K₂CN₂ (No. 12), (1 0 0) slab, slab thickness = 5.4 Å / HISS / ionisation energy 3.61 eV
KScSe₂ (No. 164), (11-20) slab, slab thickness = 13.7 Å / HSE06 hybrid DFT / electron affinity χ 2.49 eV
1T-SiTe₂, Sb_Te, 1/36 substitution / PBEsol+D3(BJ) (remark: doubtful) / electronic density of states near the Fermi level (within about 0.4 eV) 0.439 states/eV per atom
BaSr₄O₅ (No. 12), (0 1 0) slab, slab thickness = 5.5 Å / HSE06 hybrid DFT / calculated lowest direct band-gap energy E_dir 2.120 eV